Computed values

* rhombohedral Sr3GeS4 [R3m]: r²SCAN, averaged at 300 K direction-averaged hole mass 0.45 m₀